Calculated properties

formula	case	functional	remark	isotropic hyperfine parameter a(⁶⁹Ga) [MHz]	axial hyperfine coupling constant b of ⁶⁹Ga (with A∥ = a + 2b) [MHz]
wurtzite GaN	Vac(Ga)-S(N), charge 0, spin 1, about C1 symmetry, nucleus: Ga with 4 N at 1.92 to 1.95 Å, 1.94 Å from the atom with the most spin	DD-PBE0 on HSE06 geometries	the isotropic part lacks core polarization	-46.1	1.59